Compound & Symmetry & System & Functional & Remark & Result \\
\hline
Co2Ge2NiPtSi2 & Pmm2, #25 & 1/1 superlattice & PBEsol & - & magnetic moment 0.06 μB per atom \\
PdPtSi2 & P21/m & 1 + 1 superlattice & PBEsol & - & density 10.08 g/cm³; mean distance to the nearest neighbour 2.425 Å; lattice constant a 5.544 Å; lattice constant b 3.555 Å; lattice constant c 5.978 Å; β of the conventional cell 90.12 ° \\
CuZnO2 & P3m1 & - & MS2 & doubtful & density of states within about 0.4 eV of the Fermi level 0.650 states/eV per atom \\
AsFeGaO6Sb & R3, #146 & 1/1 superlattice & HSE03 & not the ground state & largest spin moment on one atom 4.173 μB \\
SnBiSbS4 & - & sheet & PBE0@PBE & - & computed smallest direct gap 1.727 eV \\
O2W & - & 2D form, bilayer, one layer rotated by 180°, O directly above O & LDA & - & computed band gap 1.22 eV \\
Li2NbO6Ta & R3, #146 & 2/2 superlattice & HSE06@PBE & - & computed band gap 5.51 eV \\
MoTe2 & - & 2D form, 2L, parallel orientation, Te eclipsing Te & LDA & - & ionization energy 5.14 eV \\
Ge2S5Sb2 & - & 2D form, bilayer, one layer rotated by 180°, S directly above S & PBE0@PBE & - & computed band gap 1.46 eV \\
CoIr & R-3m, #166 & 1/1 superlattice & PBE & not the ground state & computed band gap 0.00 eV \\
KGeSb & P63mc & - & TPSS & - & hole mass (harmonic mean over directions) 0.280 m_e \\
HfSe2 & - & 2D form, untwisted bilayer, Se over a subsurface Se site of the other layer & PBE & - & computed smallest direct gap 1.427 eV \\